{"formula": "BeHgTe₂", "sg": "I-42d, tetragonal", "xc": "r²SCAN's bands and phonons, by Fröhlich's formula", "Fröhlich coupling α of the more strongly coupled carrier, with r2SCAN's phonons": 0.9}